Within DFT (PBEsol), CsNaLaRuO$_6$ (space group F$\bar{4}$3m) is found to have an average volume per atom of 15 A^3/atom.
La2Pd2Cu (space group C2/m) was studied in PET-MAD-S 1.6 (machine-learned potential) (remark: without LO-TO splitting), where its highest Γ-point phonon frequency equals 185 1/cm.